First-principles data

According to r2SCAN+rVV10, amorphous Si<sub>0.83</sub>Zr<sub>0.17</sub>O<sub>1.556</sub>N<sub>0.296</sub> (remark: a learned potential made the glass) has a mean Born charge (N) of -2.17 e, a mean Born charge (O) of -1.82 e, a mean Born charge (Si) of 3.30 e and a mean Born charge (Zr) of 4.34 e. According to r2SCAN+rVV10, amorphous Ge<sub>24</sub>As<sub>20</sub>Te<sub>56</sub> (remark: a learned potential made the glass) has a mean Born charge (As) of 0.25 e, a mean Born charge (Ge) of 2.01 e and a mean Born charge (Te) of -0.95 e. At the r2SCAN+rVV10 level, amorphous (In<sub>2</sub>O<sub>3</sub>)<sub>0.342</sub>(GeO<sub>2</sub>)<sub>0.349</sub>(SiO<sub>2</sub>)<sub>0.309</sub> (remark: a learned potential made the glass) shows a mean Born charge (Ge) of 3.41 e, a mean Born charge (In) of 3.25 e, a mean Born charge (O) of -1.88 e and a mean Born charge (Si) of 3.24 e. According to r2SCAN+rVV10, amorphous (Ta<sub>2</sub>O<sub>5</sub>)<sub>0.709</sub>(HfO<sub>2</sub>)<sub>0.188</sub>(TiO<sub>2</sub>)<sub>0.103</sub> (remark: a learned potential made the glass) has a mean Born charge (Hf) of 5.44 e, a mean Born charge (O) of -2.48 e, a mean Born charge (Ta) of 6.14 e and a mean Born charge (Ti) of 4.85 e. According to r2SCAN+rVV10, amorphous Ge<sub>15</sub>Sb<sub>35</sub>Se<sub>50</sub> (remark: a learned potential made the glass) has a mean Born charge (Ge) of 2.24 e, a mean Born charge (Sb) of 1.96 e and a mean Born charge (Se) of -2.08 e. According to r2SCAN+rVV10, amorphous (SiO<sub>2</sub>)<sub>0.82</sub>(P<sub>2</sub>O<sub>5</sub>)<sub>0.06</sub>(MgO)<sub>0.087</sub>(K<sub>2</sub>O)<sub>0.033</sub> (remark: a learned potential made the glass) has a mean Born charge (K) of 1.19 e, a mean Born charge (Mg) of 1.98 e, a mean Born charge (O) of -1.59 e, a mean Born charge (P) of 3.37 e and a mean Born charge (Si) of 3.18 e. According to r2SCAN+rVV10, amorphous Hf69Sc31 oxynitride with 23% N (remark: a learned potential made the glass) has a mean Born charge (Hf) of 4.87 e, a mean Born charge (N) of -3.20 e, a mean Born charge (O) of -2.62 e and a mean Born charge (Sc) of 3.81 e. According to r2SCAN+rVV10, amorphous (ZrO<sub>2</sub>)<sub>0.71</sub>(Y<sub>2</sub>O<sub>3</sub>)<sub>0.29</sub> (remark: a learned potential made the glass) has a mean Born charge (O) of -2.51 e, a mean Born charge (Y) of 3.87 e and a mean Born charge (Zr) of 4.96 e. According to r2SCAN+rVV10, amorphous As28Ge23Se32S17 (remark: a learned potential made the glass) has a mean Born charge (As) of 0.48 e, a mean Born charge (Ge) of 2.35 e, a mean Born charge (S) of -1.65 e and a mean Born charge (Se) of -1.26 e. At the r2SCAN+rVV10 level, amorphous (Nb<sub>2</sub>O<sub>5</sub>)<sub>0.68</sub>(La<sub>2</sub>O<sub>3</sub>)<sub>0.32</sub> (remark: a learned potential made the glass) shows a mean Born charge (La) of 4.57 e, a mean Born charge (Nb) of 5.58 e and a mean Born charge (O) of -2.41 e. According to r2SCAN+rVV10, amorphous (In<sub>2</sub>O<sub>3</sub>)<sub>0.408</sub>(GeO<sub>2</sub>)<sub>0.324</sub>(MgO)<sub>0.268</sub> (remark: a learned potential made the glass) has a mean Born charge (Ge) of 3.41 e, a mean Born charge (In) of 3.22 e, a mean Born charge (Mg) of 2.11 e and a mean Born charge (O) of -2.01 e. According to r2SCAN+rVV10, amorphous (Nb<sub>2</sub>O<sub>5</sub>)<sub>0.685</sub>(Ta<sub>2</sub>O<sub>5</sub>)<sub>0.117</sub>(WO<sub>3</sub>)<sub>0.198</sub> (remark: a learned potential made the glass; the cells have voids) has a mean Born charge (Nb) of 6.15 e, a mean Born charge (O) of -2.39 e, a mean Born charge (Ta) of 6.55 e and a mean Born charge (W) of 5.64 e. At the r2SCAN+rVV10 level, amorphous Ge<sub>14</sub>Sb<sub>33</sub>Se<sub>53</sub> (remark: a learned potential made the glass) shows a mean Born charge (Ge) of 2.36 e, a mean Born charge (Sb) of 2.16 e and a mean Born charge (Se) of -1.98 e. At the r2SCAN+rVV10 level, amorphous (Ga<sub>2</sub>O<sub>3</sub>)<sub>0.409</sub>(In<sub>2</sub>O<sub>3</sub>)<sub>0.409</sub>(ZnO)<sub>0.182</sub> (remark: a learned potential made the glass) shows a mean Born charge (Ga) of 2.98 e, a mean Born charge (In) of 3.26 e, a mean Born charge (O) of -2.08 e and a mean Born charge (Zn) of 2.15 e. At the r2SCAN+rVV10 level, amorphous (ZrO<sub>2</sub>)<sub>0.83</sub>(WO<sub>3</sub>)<sub>0.17</sub> (remark: a learned potential made the glass) shows a mean Born charge (O) of -2.50 e, a mean Born charge (W) of 6.11 e and a mean Born charge (Zr) of 5.28 e. At the r2SCAN+rVV10 level, amorphous Si91Zr9 oxynitride with 39% N (remark: a learned potential made the glass) shows a mean Born charge (N) of -2.22 e, a mean Born charge (O) of -1.87 e, a mean Born charge (Si) of 3.26 e and a mean Born charge (Zr) of 4.18 e. According to r2SCAN+rVV10, amorphous As<sub>38</sub>Te<sub>26</sub>Se<sub>36</sub> (remark: a learned potential made the glass) has a mean Born charge (As) of 1.45 e, a mean Born charge (Se) of -1.32 e and a mean Born charge (Te) of -0.38 e. At the r2SCAN+rVV10 level, amorphous (La<sub>2</sub>O<sub>3</sub>)<sub>0.5</sub>(Nb<sub>2</sub>O<sub>5</sub>)<sub>0.37</sub>(Ta<sub>2</sub>O<sub>5</sub>)<sub>0.13</sub> (remark: a learned potential made the glass) shows a mean Born charge (La) of 4.36 e, a mean Born charge (Nb) of 5.51 e, a mean Born charge (O) of -2.46 e and a mean Born charge (Ta) of 5.37 e. According to r2SCAN+rVV10, amorphous (La<sub>2</sub>O<sub>3</sub>)<sub>0.47</sub>(SiO<sub>2</sub>)<sub>0.348</sub>(HfO<sub>2</sub>)<sub>0.136</sub>(Al<sub>2</sub>O<sub>3</sub>)<sub>0.045</sub> (remark: a learned potential made the glass) has a mean Born charge (Al) of 2.69 e, a mean Born charge (Hf) of 4.58 e, a mean Born charge (La) of 4.07 e, a mean Born charge (O) of -2.29 e and a mean Born charge (Si) of 3.17 e. At the r2SCAN+rVV10 level, amorphous Si34Ge33Se33 (remark: a learned potential made the glass) shows a mean Born charge (Ge) of 0.66 e, a mean Born charge (Se) of -1.71 e and a mean Born charge (Si) of 1.02 e. According to r2SCAN+rVV10, amorphous (Al<sub>2</sub>O<sub>3</sub>)<sub>0.65</sub>(La<sub>2</sub>O<sub>3</sub>)<sub>0.35</sub> (remark: a learned potential made the glass) has a mean Born charge (Al) of 2.72 e, a mean Born charge (La) of 3.99 e and a mean Born charge (O) of -2.10 e. According to r2SCAN+rVV10, amorphous (Al<sub>2</sub>O<sub>3</sub>)<sub>0.5</sub>(Bi<sub>2</sub>O<sub>3</sub>)<sub>0.5</sub> (remark: a learned potential made the glass) has a mean Born charge (Al) of 2.83 e, a mean Born charge (Bi) of 3.78 e and a mean Born charge (O) of -2.20 e. At the r2SCAN+rVV10 level, amorphous (Al<sub>2</sub>O<sub>3</sub>)<sub>0.565</sub>(MgO)<sub>0.387</sub>(La<sub>2</sub>O<sub>3</sub>)<sub>0.048</sub> (remark: a learned potential made the glass) shows a mean Born charge (Al) of 2.68 e, a mean Born charge (La) of 3.85 e, a mean Born charge (Mg) of 2.02 e and a mean Born charge (O) of -1.88 e. At the r2SCAN+rVV10 level, amorphous (SiO<sub>2</sub>)<sub>0.8</sub>(B<sub>2</sub>O<sub>3</sub>)<sub>0.143</sub>(ZrO<sub>2</sub>)<sub>0.057</sub> (remark: a learned potential made the glass) shows a mean Born charge (B) of 2.21 e, a mean Born charge (O) of -1.61 e, a mean Born charge (Si) of 3.26 e and a mean Born charge (Zr) of 4.16 e. According to r2SCAN+rVV10, amorphous As<sub>5</sub>Te<sub>58</sub>S<sub>37</sub> (remark: a learned potential made the glass) has a mean Born charge (As) of 2.10 e, a mean Born charge (S) of -1.28 e and a mean Born charge (Te) of 0.64 e. According to r2SCAN+rVV10, amorphous (Ta<sub>2</sub>O<sub>5</sub>)<sub>0.649</sub>(Ga<sub>2</sub>O<sub>3</sub>)<sub>0.153</sub>(HfO<sub>2</sub>)<sub>0.198</sub> (remark: a learned potential made the glass) has a mean Born charge (Ga) of 3.37 e, a mean Born charge (Hf) of 5.39 e, a mean Born charge (O) of -2.37 e and a mean Born charge (Ta) of 5.88 e. According to r2SCAN+rVV10, amorphous (CaO)<sub>0.529</sub>(B<sub>2</sub>O<sub>3</sub>)<sub>0.257</sub>(Al<sub>2</sub>O<sub>3</sub>)<sub>0.213</sub> (remark: a learned potential made the glass) has a mean Born charge (Al) of 2.61 e, a mean Born charge (B) of 2.04 e, a mean Born charge (Ca) of 2.34 e and a mean Born charge (O) of -1.76 e. At the r2SCAN+rVV10 level, amorphous (SiO<sub>2</sub>)<sub>0.738</sub>(ZrO<sub>2</sub>)<sub>0.236</sub>(P<sub>2</sub>O<sub>5</sub>)<sub>0.026</sub> (remark: a learned potential made the glass) shows a mean Born charge (O) of -1.78 e, a mean Born charge (P) of 3.56 e, a mean Born charge (Si) of 3.37 e and a mean Born charge (Zr) of 4.41 e. According to r2SCAN+rVV10, amorphous (Ta<sub>2</sub>O<sub>5</sub>)<sub>0.342</sub>(BaO)<sub>0.336</sub>(SiO<sub>2</sub>)<sub>0.228</sub>(ZrO<sub>2</sub>)<sub>0.094</sub> (remark: a learned potential made the glass) has a mean Born charge (Ba) of 2.84 e, a mean Born charge (O) of -2.22 e, a mean Born charge (Si) of 3.63 e, a mean Born charge (Ta) of 5.43 e and a mean Born charge (Zr) of 5.24 e. According to r2SCAN+rVV10, amorphous (ZrO<sub>2</sub>)<sub>0.592</sub>(Sc<sub>2</sub>O<sub>3</sub>)<sub>0.191</sub>(Ta<sub>2</sub>O<sub>5</sub>)<sub>0.125</sub>(MgO)<sub>0.092</sub> (remark: a learned potential made the glass) has a mean Born charge (Mg) of 2.23 e, a mean Born charge (O) of -2.50 e, a mean Born charge (Sc) of 3.89 e, a mean Born charge (Ta) of 5.95 e and a mean Born charge (Zr) of 5.14 e. At the r2SCAN+rVV10 level, amorphous (SiO<sub>2</sub>)<sub>0.425</sub>(SrO)<sub>0.425</sub>(Al<sub>2</sub>O<sub>3</sub>)<sub>0.149</sub> (remark: a learned potential made the glass) shows a mean Born charge (Al) of 2.60 e, a mean Born charge (O) of -1.78 e, a mean Born charge (Si) of 2.97 e and a mean Born charge (Sr) of 2.41 e. According to r2SCAN+rVV10, amorphous (Ta<sub>2</sub>O<sub>5</sub>)<sub>0.439</sub>(TiO<sub>2</sub>)<sub>0.403</sub>(HfO<sub>2</sub>)<sub>0.158</sub> (remark: a learned potential made the glass) has a mean Born charge (Hf) of 5.45 e, a mean Born charge (O) of -2.51 e, a mean Born charge (Ta) of 6.19 e and a mean Born charge (Ti) of 5.07 e.